Sn_Si in α-quartz SiO₂ (space group P3₂21) (charge 0, atom: Si with 4 O at 1.61 to 1.62 Å, 3.2 Å from the defect) was studied in PBEsol ΔSCF on r²SCAN geometries (remark: such values missed their lab check; the frozen core may make Si's shifts 10 to 20% too large), where its ΔEB(Si 2p) relative to the perfect crystal equals -0.24 eV.

Within r²SCAN ΔSCF on HSE06 geometries, a Si atom (bonded to 4 O at 1.58 to 1.81 Å; 3.3 Å from the defect's centre; 1.3 Å into the amorphous SiO2 from the Si/SiO2 interface at the channel's upper face) at a Si dangling bond (backed by three Si, a centre of the Pb family) (charge +1; 0.5 Å into the Si from the Si/SiO2 interface at the channel's upper face) in a stack of HfO₂ on SiO₂/Si(110) (remark: atoms' shifts narrowly missed their lab check; one small model of the interface; the frozen core made Si's shifts 12% too large in test molecules) is found to have a Si 2p binding energy shift with respect to the same atom without the defect of 0.81 eV.